## dicobalt hexacarbonyl tert-butylacetylene adsorbed on bare rutile SnO2(110), 0.78 intact molecules per nm²
RPBE-D3//r²SCAN+rVV10 results
remark: not checked against measurements; depends on the slab's thickness
adsorption energy, negative when adsorption is favourable: -0.91 eV

## CH3NCH2 adsorbed on Si-terminated Mo3Si(110) precovered with 14.8 Si per nm², 1.35 nm² cell
RPBE//rev-vdW-DF2 results
remark: the same calculation in rev-vdW-DF2 missed its lab check on clean surfaces; the surface itself rearranges; the layer has a lower arrangement that the search missed
surface binding energy of the adsorbate, E_b (negative if bound): -0.95 eV
change in E_ads with respect to the pristine surface (positive = less strongly bound): -0.27 eV

## SiMe3(NMe2) adsorbed on hydroxylated tetragonal SrTiO3(001), SrO-ended, with 3.3 OH that bridge two Sr and 3.3 lattice OH per nm², coverage 0.83 per nm², intact
RPBE-D3//r²SCAN+rVV10 results
remark: not checked against measurements; the real surface's reconstruction is left out; the surface is metastable, as it has a lower form; a bond of the surface opens
adsorption energy, negative when adsorption is favourable: -0.92 eV

## TMSCl on clean GaSb(110), 0.63 intact molecules per nm²
RPBE-D3//r²SCAN+rVV10 results
remark: the same calculation in r2SCAN+rVV10 missed its lab check
adsorption energy, negative when adsorption is favourable: -0.44 eV

## Ru(dmbd)(CO)3 adsorbed on Ru(10-15) precovered with 11.8 H per nm², 1.69 nm² cell, dmbd: 2,3-dimethylbutadiene
r²SCAN+rVV10//rev-vdW-DF2 results
remark: the same calculation in rev-vdW-DF2 missed its lab check on clean surfaces; an adsorbed state may be short-lived; it may split as it lands
surface binding energy of the adsorbate, E_b (negative if bound): -3.47 eV
change in E_ads with respect to the pristine surface (positive = less strongly bound): 2.13 eV

## EtOH adsorbed on Si(111), with one F on each top Si atom, coverage 0.87 per nm², intact
r²SCAN+rVV10 results
remark: not checked against measurements; an idealized termination
adsorption energy, negative when adsorption is favourable: -0.42 eV

## SiH3CH3 on the Si-terminated IrSi(011) surface (axes b < a < c) with a precoverage of 8.9 Cl per nm², 1.57 nm² of surface per periodic cell
optB88-vdW//rev-vdW-DF2 results
remark: the same calculation in rev-vdW-DF2 missed its lab check on clean surfaces
surface binding energy of the adsorbate, E_b (negative if bound): -0.37 eV

## Al(CH3)Cl2 adsorbed on the Al-terminated NiAl(100) surface
rev-vdW-DF2 results
remark: this method missed its lab check
surface binding energy of the adsorbate, E_b (negative if bound): -2.57 eV
ΔE_form (ref. Al(s), CH4(g), HCl(g), H2(g)): -4.11 eV

## Si3H8 adsorbed on the CH3O-precovered Si-terminated NbSi2(10-12) surface (7.8 CH3O/nm²), 1.53 nm² of surface per periodic cell
optB88-vdW//rev-vdW-DF2 results
remark: the same calculation in rev-vdW-DF2 missed its lab check on clean surfaces; the surface itself rearranges; an adsorbed state may be short-lived; it may split as it lands
surface binding energy of the adsorbate, E_b (negative if bound): -0.52 eV

## WF6 adsorbed on hydroxylated α-Al2O3(1-102), with 4.1 terminal OH and 4.1 bridging OH per nm², coverage 0.82 per nm², intact
ωB97M-V//r²SCAN+rVV10 results
remark: not checked against measurements; a bond of the surface opens
adsorption energy, negative when adsorption is favourable: -2.68 eV

## adsorbed CH3NCH2 on the Al-terminated ZrAl3(110) slab in the D0₂₃ structure
RPBE//rev-vdW-DF2 results
remark: the same calculation in rev-vdW-DF2 missed its lab check
surface binding energy of the adsorbate, E_b (negative if bound): -0.67 eV
formation energy referenced to gas-phase CH4, NH3 and H2: 2.65 eV

## Mo((CH3)3CN)2(N(CH3)2)2 adsorbed on Si-terminated tetragonal MoSi2(112) precovered with 4.8 Cl per nm², 1.65 nm² of surface per periodic cell
RPBE//rev-vdW-DF2 results
remark: the same calculation in rev-vdW-DF2 missed its lab check on clean surfaces; the surface itself rearranges; the layer rearranges into a higher form than its reference, and a lower one may exist
surface binding energy of the adsorbate, E_b (negative if bound): 2.63 eV

## adsorbed Zn(C2H5)2 on Rh(111) with preadsorbed Zn at 15.9 atoms/nm², 1.01 nm² of surface per periodic cell
optB88-vdW//rev-vdW-DF2 results
remark: the same calculation in rev-vdW-DF2 missed its lab check on clean surfaces
surface binding energy of the adsorbate, E_b (negative if bound): -0.57 eV

## adsorption structure of BF3 on bare, non-hydroxylated m-HfO2(001), 0.95 intact molecules per nm²
rev-vdW-DF2//r²SCAN+rVV10 results
remark: not checked against measurements; partly dissociated, with a bond stretched by over 18%; the surface is metastable, as it has a lower form; at best metastable, as a reacted form is lower in r2SCAN+rVV10; a bond of the surface opens
adsorption energy, negative when adsorption is favourable: -2.61 eV

## CH3CH2OH on CO-precovered Mo(110) (10.7 CO/nm²), 1.12 nm² of surface per periodic cell
RPBE//rev-vdW-DF2 results
remark: the same calculation in rev-vdW-DF2 missed its lab check on clean surfaces
surface binding energy of the adsorbate, E_b (negative if bound): 1.05 eV
change in E_ads with respect to the pristine surface (positive = less strongly bound): 1.19 eV

## atomic Cl adsorbate on the Al termination of Al3Ta(110) after preadsorption of I to an areal density of 4.3 atoms/nm², 1.4 nm² of surface per periodic cell
rev-vdW-DF2 results
remark: this method missed its lab check on clean surfaces
surface binding energy of the adsorbate, E_b (negative if bound): -3.25 eV
change in E_ads with respect to the pristine surface (positive = less strongly bound): 0.65 eV